Computed values

rev-vdW-DF2 on r2SCAN+rVV10 geometries run on HfAl₂O₅ (amorphous), one He atom, bottleneck in one glass cell, ring composition 4 Al + 4 O, center-to-nearest-atom distance 1.26 Å in the unperturbed host, shortest contact r(He···Al) = 1.84 Å (remark: not checked against measurements; a learned potential made the glass; bonds of the glass change) finished: Ea for permeation (highest transition state on the easiest route through the glass vs. the free gas) = 2.25 eV, bottleneck energy of the easiest diffusion path through the glass, relative to the most stable site = 1.94 eV
rev-vdW-DF2 on r2SCAN+rVV10 geometries run on Si₄O₅N₂ (amorphous), one CO2 molecule, closest guest–host pair C···O at 2.39 Å, in one cell's bottleneck, bounded by a ring of 8 Si, 3 N and 5 O and centred 1.88 Å from the nearest atom of the glass without the guest (remark: not checked against measurements; a learned potential made the glass; for the intact gas, which may also react with the glass) finished: Ea for permeation (highest transition state on the easiest route through the glass vs. the free gas) = 1.20 eV, bottleneck energy of the easiest diffusion path through the glass, relative to the most stable site = 1.38 eV
r2SCAN+rVV10 run on HfSiO₄ (amorphous), one Kr atom, closest guest–host pair Kr···O at 2.69 Å, in one cell's bottleneck, bounded by a ring of 3 Hf, 4 Si and 7 O and centred 1.6 Å from the nearest atom of the glass without the guest (remark: not checked against measurements; a learned potential made the glass) finished: Ea for permeation (highest transition state on the easiest route through the glass vs. the free gas) = 2.66 eV, bottleneck energy of the easiest diffusion path through the glass, relative to the most stable site = 2.88 eV, zero-point energy correction to the permeation barrier = 0.02 eV
rev-vdW-DF2 on r2SCAN+rVV10 geometries run on amorphous organosilicate dielectric (SiCOH) containing one -CH3 group per silicon atom (simulated as Si₂₂C₂₂O₃₃H₆₆), one CH4 molecule, at the bottleneck of one simulation cell, centered 2.01 Å from the nearest atom of the unperturbed glass, shortest guest–host contact H···H 2.11 Å (remark: not checked against measurements; the glass is a bond-switching model; what the saddle joins is unconfirmed; a lower path may be missing; the top is approximate, as no saddle converged) finished: Ea for permeation (highest transition state on the easiest route through the glass vs. the free gas) = 0.14 eV, bottleneck energy of the easiest diffusion path through the glass, relative to the most stable site = 0.36 eV
r2SCAN on r2SCAN+rVV10 geometries run on amorphous SiO₂ with one OH group per six Si atoms (Si₃₆O₇₅H₆ model), one CO molecule, single-cell bottleneck, center-to-nearest-atom distance 2.35 Å in the pristine glass, closest approach 2.55 Å between C and O (remark: not checked against measurements; the glass is a bond-switching model; one of the path's saddles is unconfirmed, so the barrier may be too low) finished: Ea for permeation (highest transition state on the easiest route through the glass vs. the free gas) = 0.50 eV, bottleneck energy of the easiest diffusion path through the glass, relative to the most stable site = 0.63 eV
PBE0-D3(BJ) on r2SCAN+rVV10 geometries run on Al₂SiO₅ (amorphous), one H2O molecule, single-cell bottleneck, center-to-nearest-atom distance 1.8 Å in the pristine glass, closest approach 1.56 Å between H and O (remark: not checked against measurements; a learned potential made the glass; bonds of the glass change; for the intact gas, which may also react with the glass) finished: Ea for permeation (highest transition state on the easiest route through the glass vs. the free gas) = 0.76 eV, bottleneck energy of the easiest diffusion path through the glass, relative to the most stable site = 2.39 eV
PBE0-D3(BJ) on r2SCAN+rVV10 geometries run on regular-density glassy SiO₂ (structure created by bond switching), one CH4 molecule, at the migration bottleneck of one glass model, inside a ring with 7 Si and 7 O members, centred 2.22 Å from the nearest atom before gas insertion, tightest contact 2.11 Å from guest H to host O (remark: not checked against measurements; the glass is a bond-switching model) finished: Ea for permeation (highest transition state on the easiest route through the glass vs. the free gas) = 1.70 eV, bottleneck energy of the easiest diffusion path through the glass, relative to the most stable site = 2.06 eV
rev-vdW-DF2 on r2SCAN+rVV10 geometries run on F-doped silicon oxide (SiOF) with 7 at.% F (amorphous Si₃₆F₈O₆₈ model), one He atom, at the migration bottleneck of one glass model, inside a ring with 7 Si and 7 O members, centred 2.1 Å from the nearest atom before gas insertion, tightest contact 2.37 Å from guest He to host O (remark: not checked against measurements; the glass is a bond-switching model) finished: Ea for permeation (highest transition state on the easiest route through the glass vs. the free gas) = 0.19 eV, bottleneck energy of the easiest diffusion path through the glass, relative to the most stable site = 0.25 eV
r2SCAN on r2SCAN+rVV10 geometries run on a-C:H network whose H atomic fraction is 36% (represented by C₉₆H₅₄), one CO molecule (remark: not checked against measurements; the glass is a bond-switching model; for the intact gas, which may also react with the glass; in some cells a lower path may be missing) finished: overall permeation barrier along the optimal minimum-energy path (MEP) through the glass, referenced to the isolated gas species (5-cell median) = 1.94 eV, energy barrier for diffusion along the easiest path through the glass (highest point minus lowest-energy site, median of 5 supercells) = 1.58 eV
r2SCAN on r2SCAN+rVV10 geometries run on amorphous SiOCN with 11% H (modelled as Si40O40N18C10H14), one H2O molecule (remark: not checked against measurements; the glass is a bond-switching model; for the intact gas, which may also react with the glass; in some cells the top is approximate, as no saddle converged) finished: overall permeation barrier along the optimal minimum-energy path (MEP) through the glass, referenced to the isolated gas species (5-cell median) = 0.25 eV, energy barrier for diffusion along the easiest path through the glass (highest point minus lowest-energy site, median of 5 supercells) = 0.85 eV
PBE0-D3(BJ) on r2SCAN+rVV10 geometries run on Si₃₂C₁₆O₄₈H₃₂ model of organosilicate glass (SiCOH) in which one bridge in four is CH₂, one He atom, single-cell bottleneck, center-to-nearest-atom distance 1.88 Å in the pristine glass, closest approach 2.03 Å between He and H (remark: not checked against measurements; the glass is a bond-switching model) finished: Ea for permeation (highest transition state on the easiest route through the glass vs. the free gas) = 0.05 eV, bottleneck energy of the easiest diffusion path through the glass, relative to the most stable site = 0.08 eV
PBE0-D3(BJ) on r2SCAN+rVV10 geometries run on ZrSiO₄ (amorphous), one He atom, closest guest–host pair He···O at 2.18 Å, in one cell's bottleneck, bounded by a ring of 2 Zr, 3 Si and 5 O and centred 1.96 Å from the nearest atom of the glass without the guest (remark: the same calculation in r2SCAN+rVV10 missed its lab check on average over such films; a learned potential made the glass) finished: Ea for permeation (highest transition state on the easiest route through the glass vs. the free gas) = 0.63 eV, bottleneck energy of the easiest diffusion path through the glass, relative to the most stable site = 0.63 eV